Simulation summary

LaCrS3 in Pnma
functional: DFT (PBE)
maximum magnetic moment on an individual atom: 2.57 μB
magnetization: 0.00 T
magnetic energy difference ΔE = E_other − E_FM (lowest-energy other order): -10 meV per magnetic atom

scheelite-type TcNaO₄
functional: DFT (PBE)
atomic volume: 14.9 Å³ per atom